- aqueous-phase hydrolysis of the Si-O linkage by H3O⁺ in the Si(OH)3-OSi(OH)3 cluster representing SiO2, 4 further explicit waters, etchant at 1 mol/L, associative path: ωB97M-V/SMD//B3LYP-D4 (remark: this method missed its lab check; probably too high, as the hydronium must stay beside the bond) ΔE_el(separated reactants → TS4, Si–O scission) 6.7 kJ mol⁻¹, ΔE_elec of the product complex vs. separated reactants -38.7 kJ mol⁻¹
- complex of RuHF4 with SiH3SiH2F formed when RuF5 and Si2H6 exchange ligands in the gas phase, quartet: r2SCAN-D4//ωB97X-D3(BJ) (remark: not checked against measurements) 298 K enthalpy referenced to the isolated reactants -192.7 kJ mol⁻¹
- RhSi [Pnma], (101) surface, outer planes as cut: Rh2/Si/Si/Si at depths of 0.0/0.2/0.7/1.8 Å, axes: 5.6 × 3.1 × 6.4 Å: RPBE//rev-vdW-DF2 (remark: not checked against measurements) E_vac − E_F 4.35 eV
- InGaZnO4 (amorphous), O atom (bonded to 1 In, 2 Ga and 1 Zn; 3.20 Å from the defect) at an O vacancy (charge +2; the missing O was bonded to 1 In, 1 Ga and 1 Zn; nearest metals Ga at 2.3 Å, In at 2.5 Å, Zn at 2.7 Å, Ga at 2.7 Å and Ga at 3.2 Å): r²SCAN (remark: not checked against measurements; a learned potential made the glass; without the cell's charged background, about 0.2 eV higher per unit of positive charge; with the core hole its sign may differ) initial-state O 1s core-level shift (CLS) from the mean O binding energy in the defect-free film 0.64 eV, initial-state chemical shift of the O 1s XPS binding energy from the same atom's defect-free value 0.17 eV
- layered hexagonal GaN, held flat, clamped to the wurtzite phase's (0001) plane at -2% biaxial strain: r2SCAN+rVV10 (remark: not checked against measurements) lattice parameter a 3.113 angstrom, lattice constant c 5.287 angstrom
- otherwise H-terminated 4H-SiC(000-1) with bilayer steps, reaction GeH4(g) → GeH3* + H* (dissociative adsorption; GeH3 goes to the C atom and H to the Si atom) at an atom of a step's edge and the lower terrace's nearest (bare Si and bare C), 2.62 nm² cell: r2SCAN+rVV10 (remark: not checked against measurements) E_ads before reaction (negative = bound) -0.24 eV, E_rxn (product vs. separated reactants) -2.63 eV, ΔE_rxn from the separated reactants to the product, at the most favourable site found -3.56 eV
- OH-terminated α-cristobalite SiO2(101), 4.9 single SiOH/nm², reaction O-WF5* + BEt3 → O-WEtF4* + BEt2F (ligand swap with a co-reactant; following O-H* + WF6 → O-WF5* + HF; the grafted W is bonded to one O of the surface), 1.63 nm² cell: r2SCAN+rVV10 transition-state interatomic distance of the W–C bond made in the reaction 2.60 angstrom, transition-state interatomic distance of the B–F bond made in the reaction 1.57 angstrom, TS bond length of the C–B bond that is cleaved 1.77 angstrom, TS bond length of the W–F bond that is cleaved 2.01 angstrom, lower bound on the imaginary vibrational wavenumber of the transition state 34 cm-1
- aqueous Ge-O scission with HCl as the etching species (Ge(OH)3-OGeH3 cluster for GeO2), 3 further explicit waters, etchant at 1 mol/L, its parts already together, associative path: B3LYP-D4/C-PCM (remark: this method missed its lab check) free energy difference at 25 °C between the two points that fix the ωB97M-V barrier (upper minus lower) 25.9 kJ mol⁻¹
- NH2 adsorbed on Ru(0001) precovered with 1.3 chd per nm², 1.59 nm² cell, chd: 1,3-cyclohexadiene: rev-vdW-DF2 (remark: the search may have missed a lower arrangement of the layer) Bader charge on the adsorbate (net) -0.36 e, work-function difference between the surface with and without the adsorbate -0.19 eV, highest-frequency harmonic mode of the adsorbate 3406 cm-1
- CuAl2 [I4/mcm], unsupported 1.84-nm-thick nanosheet with (110) faces, made, 17 atomic layers, both faces Al-terminated and cut 1.35 Å above the next Al layer, with 4.9 O atoms/nm² adsorbed in an ordered layer on the top face, 300 K, current along [1-1-1]: PBEsol on rescaled r2SCAN geometries (remark: not checked against measurements) Sharvin conductance per width G_Sh/W at a Fermi-level offset of -0.2 eV 14.2 G₀/nm, Sharvin conductance per width G_Sh/W at a Fermi-level offset of -0.1 eV 13.9 G₀/nm, Sharvin conductance per width G_Sh/W at a Fermi-level offset of +0.1 eV 14.2 G₀/nm, Sharvin conductance per width G_Sh/W at a Fermi-level offset of +0.2 eV 14.2 G₀/nm
- In diffusion along the Σ5 (210)[001] symmetric tilt grain boundary in fcc Cu: RPBE (remark: the same calculation in r2SCAN missed its lab check) ΔE for moving the solute from its most stable bulk Cu site to the segregation site (negative = downhill) -0.80 eV
- bare TiN(100), surface Ti atom (bonded to 5 N, and to Cl of the adsorbate; 0.1 Å above the adsorbate-free surface's top heavy atom) beside reacted ClF3 (split into Cl (on Ti) and 3 × F (on Ti)), coverage 0.86 per nm²: r2SCAN ΔSCF on r2SCAN+rVV10 geometries (remark: its lab check passed, but had no case like this; its calibration, in a metal, may not carry over; other products may be lower) Ti 2p3/2 core-level binding energy (CLBE, Fermi-level reference, aligned to one measured peak) 455.41 eV
- adsorbed O3 on clean CoSi2(111) with a Si–Co–Si triple layer as the outermost layer, coverage 0.91 per nm², intact: rev-vdW-DF2 (remark: at best metastable, as a reacted form is lower in r2SCAN+rVV10) closest bonding distance of adsorbate O to surface Si 1.77 angstrom
- aqueous cleavage of the Si-O bond of Si(OSiH3)2(CH3)-OSiH3 (a cluster model of a low-k organosilicate) by HO2⁻ (keeping its O-O bond), 3 further explicit waters, etchant at 1 mol/L, associative path: ωB97M-V/SMD//B3LYP-D4 (remark: this method missed its lab check; the change with temperature is unreliable) activation free energy at 80 °C (largest rise from the reactants or any earlier minimum) 68.7 kJ mol⁻¹, log10 of the pseudo-first-order Eyring rate constant per bond in s⁻¹ at 80 °C and 1 mol/L etchant 2.7
- [TaO(OH)3(H2O)2](aq) + CH3O3S⁻(aq) + H⁺(aq) ⇌ [Ta(CH3O3S)(OH)4(H2O)](aq) + H2O, ligand, in any protonation state: methanesulfonate: r2SCAN-D4/SMD//B3LYP-D4 with no outer waters and a literature proton hydration energy (remark: not checked against measurements, and ωB97M-V/SMD's mean absolute error on binding constants is 8.1 log units) log10 equilibrium constant (25 °C) 5.2
- ZrO2 [Pca21], Pt on Zr's site: G₀W₀@r2SCAN + r2SCAN relaxation energies (remark: spin-orbit coupling matters here, and is left out; less sure for a partly filled d or f shell; a charge may not be stable; the host's gap may be too narrow; a doubtful quasiparticle; not converged with the cell's size; not checked against measurements) transition level ε(−1/−2) measured from the VBM 2.89 eV
- a free-standing (100) film of 6 cation layers cut from polar orthorhombic (Pca21) Hf0.5Zr0.5O2, polar axis c, Hf and Zr in alternate planes, 1×2 cell, bare, doped with 2 La for Hf and 1 O vacancy per 51 Å² cell, dopants in the second cation layer at the face with the lower vacuum level before doping: r2SCAN on r2SCAN+rVV10 geometries (remark: the same calculation in r2SCAN+rVV10 missed its lab check; the doped film is only metastable with the dopants in the middle) segregation energy E_seg relative to the centre of the film (negative if favourable) -0.113 eV per La
- hydrogen interstitial (H_i) in a-In-Ga-Zn-O with In:Ga:Zn = 2:1:3, charge -1, with H bonded to In at 1.73 Å, and 2.32 Å from the nearest O: r²SCAN (remark: a learned potential made the glass; this method's wavenumbers just missed their lab check) largest harmonic wavenumber of the hydrogen vibrations 1714 cm-1, Bader charge on H -0.34 e
- substrate-free HfO2 film 2 cation layers thick, cut parallel to the (111) plane of the monoclinic P21/c crystal, with 4 H2O taken up on each face per 49 Å² cell: r2SCAN+rVV10 (remark: this method missed its lab check) surface formation energy (mean of both faces, relative to the crystal and free H2O at 0 K) -0.17 J/m2, ΔE per adsorbed H2O with respect to the clean film (negative when adsorption is favored) -1.401 eV
- reaction Mo(PhEt)* → Mo* + PhEt* on Mo(110) precovered with 8.0 O per nm², 1.12 nm² cell, PhEt: ethylbenzene: RPBE//rev-vdW-DF2 (remark: only an estimate, as no saddle converged) intrinsic activation energy of the surface step, from the adsorbed reactant 1.52 eV
- bcc Sr, r2SCAN structure: LAK + Boltzmann transport with a constant mean free path (remark: not checked against measurements) orbital MR (B ⊥ I, Bλ = 100 T nm, three-axis average) 4.0 %, orbital MR (B ⊥ I, Bλ = 1000 T nm, three-axis average) 87 %, orbital LMR at B × MFP = 100 T nm (mean of three axes) 3.4 %, orbital LMR at B × MFP = 1000 T nm (mean of three axes) 77 %
- the aqueous cleavage of the Ge-O bond of Ge(OH)3-OGeH3 (a cluster model of GeO2) by acid hydrolysis with H3O⁺, 3 further explicit waters, etchant at 1 mol/L, associative path: r2SCAN-D4/SMD//B3LYP-D4 (remark: this method missed its lab check; probably too high, as the hydronium must stay beside the bond) Gibbs free energy of the reactant complex relative to the separated reactants at 25 °C 26.0 kJ mol⁻¹, Gibbs free energy of the first transition state (Ge-O bond formation and H transfer) relative to the separated reactants at 25 °C 32.6 kJ mol⁻¹, Gibbs energy of the addition intermediate at 25 °C measured from the isolated reactants 33.1 kJ mol⁻¹, G_rel of the second TS (Ge–O bond rupture with 2 H transfers, 25 °C, isolated reactants = 0) 45.3 kJ mol⁻¹, ΔG_PC relative to isolated reactants (T = 25 °C) 28.1 kJ mol⁻¹
- etch reaction in which H3PO4 in water breaks the Zn-O bond of Zn(OH)(H2O)2-OIn(OH)2(H2O) (a cluster mimicking IGZO, ITO or another oxide of In, Ga, Zn or Sn), 3 further explicit waters, etchant at 1 mol/L, an alternative to the lowest path found, a path on which the metal first binds the new group: r2SCAN-D4/SMD//B3LYP-D4 (remark: this method missed its lab check; the metal has fewer neighbors than in many solids, so may react far more easily than its film; the metal may hold too few waters; ωB97M-V's barriers on metals are below measured ones; forms with a further bridge, which can be much lower, were left out) activation free energy at 25 °C (largest rise from the reactants or any earlier minimum) 32.1 kJ mol⁻¹
- Si(110) surface with all other sites capped by H, band of the Si-H stretch of SiH bonded to Ge and two Si (one mode per cell) at the reacting site after the step Cl* + H* → HCl(g) (at two bonded surface atoms (Si-Cl and Ge-H)), 1.3 nm² cell: GGA-PBEsol (remark: the product may have lower forms) d_avg of the bonds involved in the stretching mode 1.512 angstrom
- amorphous phase of AlN, one Ne atom: r2SCAN+rVV10 (remark: not checked against measurements; a learned potential made the glass) median percolation barrier for permeation through 5 glass cells, each measured from the free gas 4.02 eV, gas permeation activation barrier with zero-point vibrational energy (free gas to the highest point on the easiest path through the amorphous matrix, median for 5 cells) 4.08 eV
- the third intermediate in the aqueous cleavage of the Si-N bond of Si(NH2)2F-NHSiH3 (a cluster model of silicon nitride) by HF2⁻, 6 further explicit waters, etchant at 1 mol/L, associative path; at this point: adduct: ωB97M-V/SMD//B3LYP-D4 Wiberg bond order (WBO) of the silicon–nitrogen bond to the leaving group 0.53, IAO-derived charge of the silicon center 1.84 e, IAO charge on the leaving N -0.96 e
- CaTiO3 (perovskite, 8 f.u. cell, 3 Zr in place of Ti), one quasi-random cell, stress-free, space group P1, pseudocubic axes a ≤ b ≤ c: GGA-PBEsol (remark: not checked against measurements; the cell is polar, so this may be a frozen ferroelectric's response; includes local shifts around the defects) polarization estimated from nominal ionic charges 6.5 μC cm⁻²
- short-circuited NbN(111)/Al0.67Sc0.33N(0001)/NbN(111) capacitor with a wurtzite film and N-terminated electrodes, 8 cation planes thick, ordered alloy with zigzag chains of the rarer cation, rock-salt NbN strained to fit the film, abrupt single-domain model, at the interface that the polarization points away from: r2SCAN+rVV10 (remark: not checked against measurements; the electrode is strained by up to 5.0%; an electrode reconstructed) number of contacts from film N to electrode Nb, normalized by interface area 7.2 per nm², shortest N(film)–Nb(electrode) distance 1.97 angstrom, mean interfacial bond length between film N and electrode Nb 1.97 angstrom, number of contacts from film Sc to electrode N, normalized by interface area 3.6 per nm², shortest Sc(film)–N(electrode) distance 2.52 angstrom, mean interfacial bond length between film Sc and electrode N 2.52 angstrom
- bare Rh(111), surface Rh atom (bonded to 9 Rh, and to C of the adsorbate; 0.1 Å above the adsorbate-free surface's top heavy atom; one of 2 alike) beside reacted CH2 (split into CH (on Rh) and H (on Rh)), coverage 1.01 per nm²: r2SCAN ΔSCF on r2SCAN+rVV10 geometries (remark: other products may be lower) Rh 3d5/2 core-level binding energy (CLBE, Fermi-level reference, aligned to one measured peak) 307.12 eV, Rh 3d5/2 CLS relative to the substrate component -0.10 eV, initial-state part of BE(Rh 3d5/2) − BE(substrate Rh 3d5/2) -0.27 eV, relaxation contribution to the Rh 3d5/2 chemical shift with respect to the substrate peak 0.17 eV
- low-k organosilicate glass (SiCOH) with a 2:3 CH3:Si ratio (Si27C18O45H54 supercell), reaction Si-O + HCl → Si-Cl + H-O of one molecule with one Si-O bond, at one 1.64 Å bond picked for a low product, with the attacked Si bonded to 3 O and 1 C, and the leaving O to 2 Si at an angle of 140° to the bond: r2SCAN+rVV10 (remark: barely checked against measurements; the glass is a bond-switching model; probably about 0.2 eV too low, to judge by coupled cluster on molecules) transition state energy E_TS (referenced to the free gas and pristine glass) 0.98 eV, activation energy E_a from the lowest-energy pre-reaction state at the bond 1.22 eV
- amorphous In-Ga-O with In:Ga = 1:1, O atom (of those within 4 Å) whose 1s level changes most at an O vacancy (charge +2): HSE06 ΔSCF on r2SCAN geometries (remark: not checked against measurements; a learned potential made the glass; some sites include a lasting rearrangement of the glass) 1-sigma scatter of the oxygen 1s core-electron binding energy shift (ΔCEBE) across 16 sites 0.59 eV
- W5Si3 [I4/mcm], oxygen displaced off-center from the tungsten lattice site, the 16k W site: RPBE + defect scattering theory (remark: not checked against measurements; spin-orbit coupling would change it) Tr(Δρ_0)/(3c) (c → 0) 54.2 μΩ cm per at.%